C segregated at the Σ9 (114)[1-10] symmetric tilt grain boundary in fcc Ir, one solute per 1.25 nm² of boundary area
functional: r²SCAN
remark: not checked against measurements; the parted cell's thin grains changed as it relaxed
free-surface segregation energy from an interstitial site in bulk Ir (negative if bound) (solute left where the cleavage finds it): -2.60 eV